With PET-MAD-S 1.6 (machine-learned potential), we obtain for cubic AlHgIrTi [F-43m] a lowest optical phonon at the zone centre (negative if imaginary) of 66.80 cm⁻¹.

With DFT-PBEsol, we obtain for orthorhombic AuLaSe₂ [Pnnm] (-4.5% biaxial strain in the (010) plane, other dimensions held) a lowest optical phonon at the zone centre (negative if imaginary) of -31.09 cm⁻¹.

With DFT-PBEsol, we obtain for orthorhombic ordered MgS₀.₂Se₀.₈ [Immm] (+1.2% uniaxial strain along [010]) a lowest optical phonon at the zone centre (negative if imaginary) of 89.63 cm⁻¹, a mean lattice thermal conductivity at 300 K of 5.874 W/(m K) and a mean lattice thermal conductivity at 300 K with a single isotope of each element of 5.952 W/(m K).

With DFT (r2SCAN), we obtain for rhombohedral Ga₂In₂As₃Sb [R3m] a lowest optical phonon at the zone centre (negative if imaginary) of 38.02 cm⁻¹.

With rVV10, we obtain for tetragonal Se [P4₂/mnm] a lowest optical phonon at the zone centre (negative if imaginary) of -44.10 cm⁻¹.

Calculations on tetragonal Cs₂SeI₄ [I4/mmm] with DFT (r2SCAN) yield a lowest optical phonon at the zone centre (negative if imaginary) of 15.41 cm⁻¹, a mean electronic relative permittivity of 3.571 and a long-wavelength refractive index (mean over directions) of 1.890.

With DFT-PBEsol, we obtain for triclinic WScMg₂S₃O₃ [P1] a lowest optical phonon at the zone centre (negative if imaginary) of 107.9 cm⁻¹.

With hybrid DFT (HSE06), we obtain for CaMnSi2O6 [R-3] a lowest optical phonon at the zone centre (negative if imaginary) of 139.3 cm⁻¹.

With PET-MAD-S 1.6 (machine-learned potential), we obtain for Ir7Cd [Fm-3m] a lowest optical phonon at the zone centre (negative if imaginary) of 66.78 cm⁻¹.

With DFT-PBEsol, we obtain for 8H-SiC [P6₃mc] (-1.5% uniaxial strain along [1-100]) a lowest optical phonon at the zone centre (negative if imaginary) of 108.1 cm⁻¹, a mean electronic relative permittivity of 7.142 and a long-wavelength refractive index (mean over directions) of 2.672. In the lab, unstrained SiC (3C, F-43m) shows an electronic permittivity of 6.52 (index squared extrapolated to zero photon energy, refractive index extrapolation). In the lab, unstrained SiC (wurtzite, P63mc) shows a refractive index of 2.654.

Calculations on orthorhombic GaV [Cmcm] (-1.5% biaxial strain in the (001) plane) with DFT-PBEsol yield a lowest optical phonon at the zone centre (negative if imaginary) of 57.21 cm⁻¹.

With HISS, we obtain for orthorhombic PtV₅ [Cmmm] a lowest optical phonon at the zone centre (negative if imaginary) of 144.7 cm⁻¹.

With PET-OMAD-S (machine-learned potential), we obtain for tetragonal Ga₂RuV₅ [P-4m2] a lowest optical phonon at the zone centre (negative if imaginary) of 127.1 cm⁻¹.

With SevenNet-0 (machine-learned potential), we obtain for tetragonal ordered Sr₀.₇₅Ca₀.₂₅Br₂ [I4/mmm] a lowest optical phonon at the zone centre (negative if imaginary) of 26.63 cm⁻¹.

With PET-OMat-S (machine-learned potential), we obtain for beta-Cr₂N [P-31m] a lowest optical phonon at the zone centre (negative if imaginary) of 128.8 cm⁻¹.

Calculations on 1T-TiTe2 [P-3m1] (+1.5% uniaxial strain along [1-100]) with DFT (LDA) yield a lowest optical phonon at the zone centre (negative if imaginary) of 103.2 cm⁻¹.